Computed values

* ordered RbMg0.5Zn0.5F3 [P4/mmm], (001) plane strained biaxially by +1.5%, remaining dimensions unchanged: DFT-PBEsol ⟨d_NN⟩ 2.222 Å, minimum first-shell distance around Rb 2.902 Å, longest Rb bond length in the first coordination shell 2.930 Å
* Sc4GaAl3N8 [Pm], +2% uniaxial strain along [100], other dimensions held: DFT-PBEsol ⟨d_NN⟩ 2.083 Å, minimum first-shell distance around Al 1.985 Å, longest Al bond length in the first coordination shell 2.224 Å
* PbMg2Ca [P4/mmm], fixed SrMg2Pb cell: DFT-r2SCAN ⟨d_NN⟩ 3.326 Å, avg. NN distance at the Ca site (14 neighbors) 3.736 Å
* TaLi2O2 [P-3m1], shear strain of +1.5% between the [010] and [100] directions: DFT-PBEsol ⟨d_NN⟩ 1.901 Å, minimum first-shell distance around Ta 2.296 Å, longest Ta bond length in the first coordination shell 2.310 Å